Calculated properties

K₂MnO₃ (I2₁2₁2₁, no. 24)
functional: r2SCAN+U
E_f: -1.8 eV per atom

MgZrN₂ (R-3m, no. 166)
functional: r²SCAN
E_f: -1.6 eV per atom

FeIn₃O₅(OH)₂ (R3m, no. 160)
functional: r2SCAN+rVV10
E_f: -1.7 eV per atom

Na₂OsSbO₆ (C2/m, no. 12)
functional: r²SCAN
E_f: -1.5 eV per atom

InSnTe (R-3m, no. 166)
functional: r2SCAN+rVV10
E_f: -0.3 eV per atom

YPdPb (P-62m, no. 189)
functional: r²SCAN
E_f: -0.8 eV per atom

RbMoBr₃ (C2/c, no. 15)
functional: r2SCAN+U+rVV10
E_f: -1.2 eV per atom

GdPtIn₂ (Cmcm, no. 63)
functional: r²SCAN
E_f: -0.9 eV per atom